{"formula": "SrSbS2I", "sg": "P21/m", "case": "(010) surface, 13.1 Å film", "xc": "HISS", "ionization energy [eV]": 5.7}
{"formula": "Zr3TaSi2", "sg": "Fmm2", "xc": "PET-MAD-S 1.6 (machine-learned potential)", "remark": "without LO-TO splitting", "top optical phonon [cm-1]": 347}
{"formula": "Cs4IrS2O2", "sg": "P-1", "xc": "r2SCAN", "transverse speed of sound in a polycrystal [km/s]": 1.181, "elastic Debye temperature [K]": 127.0}
{"formula": "CaLaCo4P4 (101) surface", "sg": "P4/mmm", "case": "film 14.2 angstroms in thickness", "xc": "PBEsol", "surface energy [J/m2]": 1.4}
{"formula": "FeCo3Pd2 (10-10) surface", "sg": "P-3m1", "case": "film 9.0 angstroms in thickness", "xc": "r2SCAN", "surface energy [J/m2]": 1.9}
{"formula": "MoReS4", "case": "neutral Mo-on-Re antisite (site 2 of 2) in a sheet, 36-atom cell", "xc": "r2SCAN", "remark": "doubtful: a missing or small moment may come from starting with too little spin, or none", "work function [eV]": 4.6}
{"formula": "NpAsSe", "sg": "P4/nmm", "case": "neutral missing Se atom (VSe), 24-atom simulation cell", "xc": "LDA", "density of states within about 0.4 eV of the Fermi level [states/eV per atom]": 2.159, "spin polarisation near the Fermi level [%]": 88.43, "net spin moment of the cell [μB]": 30.31, "largest spin moment on one atom [μB]": 3.447}
{"formula": "Ca5Ir3S9O3", "sg": "P-62m", "xc": "HSE06", "remark": "doubtful", "energy of formation [eV/atom]": -1.2}
{"formula": "fergusonite YNbO4", "case": "Zn at the Nb position (ZnNb), 1 out of 4", "xc": "vdW-DF2", "net spin moment of the cell [μB]": 3, "largest spin moment on one atom [μB]": 0.621}
{"formula": "TiTaRu2", "sg": "Cmmm", "xc": "r2SCAN", "density of states within about 0.4 eV of the Fermi level [states/eV per atom]": 0.956}
{"formula": "Ba2Cu2BiS5", "sg": "C2/m", "xc": "PBEsol", "bulk modulus [GPa]": 56}
{"formula": "IrPtNi3Al5 (110) surface", "sg": "P4mm", "case": "film 8.2 angstroms in thickness", "xc": "LDA", "work function [eV]": 4.9}
{"formula": "Mo2GaC MAX phase", "sg": "P6_3/mmc", "case": "Cl at the C position (ClC), 1 out of 8", "xc": "vdW-DF-cx", "remark": "doubtful: it includes the strain energy of another functional's geometry", "substitution energy [eV]": 2.9}
{"formula": "Ga2Se2Te", "sg": "I41md", "case": "Cl substituting for Te, 1 in 8", "xc": "r2SCAN", "lattice constant a [Å]": 7.375, "lattice constant c [Å]": 10.81, "mean distance from the doped site to its 2 nearest neighbours [Å]": 2.401, "change in volume per atom [%]": 0.729}
{"formula": "Y4InS3", "sg": "I4/mmm", "xc": "LDA", "volume [Å³/atom]": 22}
{"formula": "FePt4Pd4 (110) surface", "sg": "I4/mmm", "case": "film 5.8 angstroms in thickness", "xc": "HSE06", "remark": "doubtful: it includes the strain energy of another functional's geometry", "surface energy [J/m2]": 1.7}
{"formula": "ordered In0.125Ga0.875Se0.5S0.5", "sg": "Pm", "case": "Bi at the Se position (BiSe) (site 3 of 4), 1 out of 8", "xc": "MS1", "remark": "doubtful: it includes the strain energy of another functional's geometry", "substitution energy [eV]": 2.3}
{"formula": "SrPdSb", "sg": "I4_1md", "xc": "SevenNet-l3i5 (machine-learned potential)", "energy of formation [eV/atom]": -0.9}
{"formula": "CuAlTe2", "case": "neutral missing Te atom (VTe) (site 1 of 2) in a sheet, 36-atom simulation cell", "xc": "r2SCAN", "ionization energy [eV]": 4.8}
{"formula": "Y4CSn2", "sg": "I4/mmm", "case": "neutral missing Y atom (VY) (10-fold site), relative to the pure elements, supercell of 35 atoms", "xc": "MACE-MPA-0 (machine-learned potential)", "defect formation energy [eV]": 3.0}
{"formula": "Pd3S2", "sg": "R32", "case": "(10-11) surface, 4.4 Å film", "xc": "HSE06", "remark": "doubtful", "work function [eV]": 5.0}
{"formula": "Ga6AlAs4Sb3", "sg": "Cm", "xc": "PBEsol", "lattice constant a [Å]": 7.182, "lattice constant b [Å]": 4.147, "lattice constant c [Å]": 23.79}
{"formula": "Nb2RhS6", "sg": "C2/m", "xc": "LDA", "computed band gap [eV]": 0.0}
{"formula": "Co5Ge", "sg": "Cmmm", "case": "neutral O interstitial defect (O_i), 36-atom simulation cell", "xc": "r2SCAN", "largest shift of a host atom [Å]": 0.276}
{"formula": "RbKMnF6 (110) surface", "sg": "F-43m", "case": "film 11.8 angstroms in thickness", "xc": "PBEsol", "surface energy [J/m2]": 0.2}
{"formula": "ZrNbSi4", "sg": "F222", "xc": "PBEsol", "density of states within about 0.4 eV of the Fermi level [states/eV per atom]": 0.251}
{"formula": "CsRb3TeSSe4", "sg": "Cm", "xc": "r2SCAN", "volume [Å³/atom]": 36}
{"formula": "Pt7Zn2", "sg": "P-31m", "xc": "r2SCAN", "density [g/cm³]": 18.58, "mean distance to the nearest neighbour [Å]": 2.697, "lattice constant a [Å]": 4.792, "lattice constant c [Å]": 6.726, "mean distance from Zn to its 12 nearest neighbours [Å]": 2.731}
{"formula": "TiV3In2C2", "sg": "P3m1", "case": "neutral In on the Ti site (In_Ti), 32-atom simulation cell", "xc": "BEEF-vdW", "density of states within about 0.4 eV of the Fermi level [states/eV per atom]": 0.649}
{"formula": "PtAg3", "sg": "C2/m", "xc": "r2SCAN+SOC", "density of states within about 0.2 eV of the Fermi level [states/eV per atom]": 0.349, "mean Fermi velocity [10⁵ m/s]": 7.918}
{"formula": "Cd5Se3Te2", "sg": "R3m", "xc": "HSE06", "lattice constant a [Å]": 4.463, "lattice constant c [Å]": 54.69, "density [g/cm³]": 5.566, "mean distance to the nearest neighbour [Å]": 2.694, "shortest distance between two atoms [Å]": 2.654}
{"formula": "V2GaC (11-20) surface", "sg": "R3m", "case": "film 8.7 angstroms in thickness", "xc": "PBEsol", "surface energy [J/m2]": 3.0}